Simulation summary

| Compound | Symmetry | System | Method | Remark | Result |
|---|---|---|---|---|---|
| gamma-YPS | - | Zr_Y, 25% Zr | r2SCAN | - | net spin magnetic moment per cell 1 μ_B; largest on-site spin moment 0.692 μ_B |
| trigonal AlYScN3 | #156 | Pb_Y, 1 in 4 | PBE | doubtful: the moment doesn't fit the electron count, so bands are partly filled on this k-mesh | net spin magnetic moment per cell 0.567 μ_B; largest on-site spin moment 0.101 μ_B |
| rutile-type silicon(IV) oxide | - | N_O, under -3.6% of biaxial strain in the (001) plane, 1 in 16 | PBE+rVV10L | - | net spin magnetic moment per cell 1 μ_B; largest on-site spin moment 0.535 μ_B |
| orthorhombic ordered Sc0.75In0.25N | #65 | neutral V_N (next to 1 In and 5 Sc), 32-atom cell | PBEsol | doubtful | net spin magnetic moment per cell 0.327 μ_B; largest on-site spin moment 0.050 μ_B |
| Mg2Ti3O8 | P63mc | neutral Mg vacancy (4-fold site), 26-atom cell | PBEsol | - | net spin magnetic moment per cell 2 μ_B; largest on-site spin moment 0.556 μ_B |
| tetragonal ZnGa2Se4 (zinc selenogallate) | #82 | Ge_Ga (site 2 of 2), under +3% of biaxial strain in the (001) plane, 10% Ge | PBE | doubtful | net spin magnetic moment per cell 0.250 μ_B; largest on-site spin moment 0.030 μ_B |
| La4Ti3O12 | R-3 | Zr substituting for La (6-fold site), 1 in 8 | r2SCAN | - | net spin magnetic moment per cell 1 μ_B; largest on-site spin moment 0.292 μ_B |
| BiSb3Se6 | - | neutral V_Se (site 4 of 6) in a sheet, 20-atom cell | PBEsol | doubtful | net spin magnetic moment per cell 0.206 μ_B; largest on-site spin moment 0.038 μ_B |
| chalcopyrite silver gallium disulfide | - | Zn_Ga, 1 in 8 | PBE+D3 | doubtful: the moment doesn't fit the electron count, so bands are partly filled on this k-mesh | net spin magnetic moment per cell 0.753 μ_B; largest on-site spin moment 0.044 μ_B |
| monoclinic ordered Hf0.25Ti0.75O2 | #10 | N_O (site 1 of 4), 12.5% N | PBEsol | - | net spin magnetic moment per cell 1 μ_B; largest on-site spin moment 0.484 μ_B |
| tetragonal ordered Mg2Ge0.5Si0.5O4 | #82 | neutral V_Mg, 28-atom cell | optB86b-vdW | - | net spin magnetic moment per cell 2 μ_B; largest on-site spin moment 0.299 μ_B |
| Sn3GeO8 | Immm | In substituting for Sn (site 1 of 2), 1 in 6 | LDA | doubtful | net spin magnetic moment per cell 0.000 μ_B; largest on-site spin moment 0.000 μ_B |
| orthorhombic ordered Hf0.5Ti0.5O2 | #18 | Ga_Ti, 1 in 4 | PBEsol | - | net spin magnetic moment per cell 0.993 μ_B; largest on-site spin moment 0.126 μ_B |
| sylvite (muriate of potash) | - | Te_Cl, 1 in 16 | PBE | - | net spin magnetic moment per cell 0.998 μ_B; largest on-site spin moment 0.427 μ_B |
| rhombohedral AlInS3 | #155 | Sn_In, 1 in 6 | PBE+D3(BJ) | doubtful | net spin magnetic moment per cell 0.249 μ_B; largest on-site spin moment 0.055 μ_B |
| trigonal Ga5InN6 | #156 | Hg_Ga (site 1 of 5), 1 in 15 | PBEsol | doubtful | net spin magnetic moment per cell 0.249 μ_B; largest on-site spin moment 0.032 μ_B |
| orthorhombic AlInO3 | #74 | N_O (3-fold site), 16.7% N | LDA | - | net spin magnetic moment per cell 1 μ_B; largest on-site spin moment 0.871 μ_B |
| rhombohedral Ti2FeCuO6 | #146 | neutral V_Cu, 40-atom cell | PBEsol | - | net spin magnetic moment per cell 19 μ_B; largest on-site spin moment 3.640 μ_B |
| scheelite-type PbWO4 | I41/a | P substituting for O, 1 in 16 | PBEsol | - | net spin magnetic moment per cell 1 μ_B; largest on-site spin moment 0.276 μ_B |
| monoclinic SnGeSiN4 | #6 | C_N (site 8 of 8), 6.25% C | vdW-DF-cx | - | net spin magnetic moment per cell 1 μ_B; largest on-site spin moment 0.568 μ_B |
| monoclinic ordered Ge0.5Si2.5N4 | #6 | neutral V_Si (site 3 of 5), 28-atom cell | r2SCAN | doubtful | net spin magnetic moment per cell 4 μ_B; largest on-site spin moment 0.735 μ_B |
| Zr2N2ClBr | - | V substituting for Zr (site 1 of 2) in a sheet, 1 in 8 | PBE | doubtful | net spin magnetic moment per cell 1 μ_B |
| orthorhombic ordered Mg0.5Zn0.5O | #47 | Cu_Mg (site 1 of 2), 1 in 12 | PBEsol | - | net spin magnetic moment per cell 0.999 μ_B; largest on-site spin moment 0.552 μ_B |
| graphite (carbon) | #194 | neutral V_C (site 1 of 2), 48-atom cell | rev-vdW-DF2 | doubtful | net spin magnetic moment per cell 0.480 μ_B; largest on-site spin moment 0.077 μ_B |